Calculations on a surface Ta atom (bonded to H and 10 Ta, and to N and Si of the adsorbate; 0.2 Å above the adsorbate-free surface's top heavy atom) beside reacted trisilylamine (split into H3NSi3 (on Ta) and 6 × H (on Ta)) on bare (110)-oriented tantalum surface (coverage 0.81 per nm²) with r2SCAN+rVV10 (remark: other products may be lower) yield a d(Ta–H) of 2.06 angstrom, a smallest bond length d(Ta–Ta) of 2.88 angstrom, a largest bond length d(Ta–Ta) of 3.56 angstrom, a Ta–N bond length to the adsorbate of 2.28 angstrom and a Ta–Si bond length to the adsorbate of 2.72 angstrom.